Simulation summary

Cd2SeCl2 in P-3m1
functional: r²SCAN+rVV10
density ρ: 5.20 g/cm^3
energy relative to competing phases: 37 meV atom⁻¹
atomisation energy per atom: 2.71 eV per atom